{"compound": "rhombohedral indium monoselenide", "system": "-1% uniaxial strain parallel to [0001]", "method": "PBE+D3(BJ)", "strain-induced change in total energy [meV per atom]": 0.288, "axial stress under uniaxial loading (tensile positive) [GPa]": -0.316}
{"compound": "chalcopyrite copper gallium diselenide", "system": "(001) in-plane biaxial strain of +2%", "method": "MACE-MPA-0 (machine-learned potential)", "strain-induced change in total energy [meV per atom]": 3.734, "average in-plane stress (tensile positive) [GPa]": 1.289}
{"compound": "IrCo3", "space_group": "Cmc21", "system": "-0.8% biaxial strain in the (001) plane", "method": "PET-OMat-S (machine-learned potential)", "strain-induced change in total energy [meV per atom]": 1.742, "average in-plane stress (tensile positive) [GPa]": -2.916}
{"compound": "Ga2InP2As", "space_group": "Imm2", "system": "-0.8% uniaxial strain parallel to [100]", "method": "GFN1-xTB (tight binding)", "strain-induced change in total energy [meV per atom]": 0.438, "axial stress under uniaxial loading (tensile positive) [GPa]": -0.729}
{"compound": "WMo3N4", "space_group": "P3m1", "system": "(0001) in-plane biaxial strain of +1.6%", "method": "PET-OMat-S (machine-learned potential)", "strain-induced change in total energy [meV per atom]": 11.16, "average in-plane stress (tensile positive) [GPa]": 10.66}
{"compound": "Tl2CrMnCl6", "space_group": "P4/mmm", "system": "-2% uniaxial strain parallel to [100]", "method": "PET-OMat-S (machine-learned potential)", "strain-induced change in total energy [meV per atom]": 1.422, "axial stress under uniaxial loading (tensile positive) [GPa]": -0.925}
{"compound": "Ga8P3As5", "space_group": "P2", "system": "uniaxial [100] strain of -2.25%, laterally clamped", "method": "CHGNet 0.3.0 (machine-learned potential)", "strain-induced change in total energy [meV per atom]": 2.511, "axial stress under uniaxial loading (tensile positive) [GPa]": -1.519}
{"compound": "Al2SeS", "space_group": "P-6m2", "system": "-3.6% biaxial strain parallel to (0001), zero out-of-plane strain", "method": "PET-OMAD-S+D3(BJ) (machine-learned potential)", "strain-induced change in total energy [meV per atom]": 25.02, "average in-plane stress (tensile positive) [GPa]": -5.449}
{"compound": "Mg2CdZnO4", "space_group": "P4/mmm", "system": "+2% biaxial strain parallel to (110), zero out-of-plane strain", "method": "GGA-PBE", "strain-induced change in total energy [meV per atom]": 9.850, "average in-plane stress (tensile positive) [GPa]": 6.507}
{"compound": "CoWP", "space_group": "Pnma", "system": "+1% biaxial strain parallel to (001), zero out-of-plane strain", "method": "GGA-PBE", "strain-induced change in total energy [meV per atom]": 4.416, "average in-plane stress (tensile positive) [GPa]": 5.754}
{"compound": "V2SiN2S2", "space_group": "P-6m2", "system": "(0001) in-plane biaxial strain of -0.8%", "method": "GGA-PBE", "strain-induced change in total energy [meV per atom]": 2.421, "average in-plane stress (tensile positive) [GPa]": -4.032}
{"compound": "Ga5AsSb4", "space_group": "Imm2", "system": "+1.5% uniaxial strain along [100]", "method": "MACE-MPA-0 (machine-learned potential)", "strain-induced change in total energy [meV per atom]": 1.331, "axial stress under uniaxial loading (tensile positive) [GPa]": 0.993}
{"compound": "Cd2SO", "space_group": "P4/mmm", "system": "(110) in-plane biaxial strain of +0.5%", "method": "PET-OMat-S (machine-learned potential)", "strain-induced change in total energy [meV per atom]": 0.362, "average in-plane stress (tensile positive) [GPa]": 0.671}
{"compound": "WSnSe4", "space_group": "P-6m2", "system": "+2.4% biaxial strain parallel to (0001), zero out-of-plane strain", "method": "rev-vdW-DF2", "remark": "doubtful", "strain-induced change in total energy [meV per atom]": 11.50}
{"compound": "WMoC", "space_group": "Pnc2", "system": "+3% uniaxial strain along [100], other dimensions held", "method": "MACE-MPA-0 (machine-learned potential)", "strain-induced change in total energy [meV per atom]": 16.98, "axial stress under uniaxial loading (tensile positive) [GPa]": 13.86}
{"compound": "InGa5P5As", "space_group": "P3m1", "system": "uniaxial [0001] strain of +2%, laterally clamped", "method": "PET-MAD-S 1.6+D3(BJ) (machine-learned potential)", "strain-induced change in total energy [meV per atom]": 4.061, "axial stress under uniaxial loading (tensile positive) [GPa]": 3.022}